Calculations on D03 Fe₃Ge with PBEsol+DMFT yield a largest lasting moment of a d shell in the paramagnet of 2.403 μB and a largest instantaneous moment of a d shell of 2.646 μB.
With PBEsol+DMFT, we obtain for a Pt-on-Ni substitution (Pt(Ni)) in TiNiSb in F4̄3m, #216 (on 1 of 8 sublattice sites) a largest lasting moment of a d shell in the paramagnet of 0.377 μB and a largest instantaneous moment of a d shell of 1.688 μB.